Simulation summary

With PBEsol, we obtain for LiMn$_{3}$Pt$_{4}$Sn$_{4}$ (space group P$\bar{4}$3m) an energy relative to the composition-weighted average of LiPtSn and MnPtSn in their F$\bar{4}$3m forms of 5.609 meV/atom, a ν$_{H}$ of 0.395, a longitudinal acoustic velocity (polycrystalline average) of 3.764 km s⁻¹, a v$_{t}$ (polycrystal) of 1.567 km s⁻¹ and a θ$_{D}$ from the mean sound velocity of 196.9 K.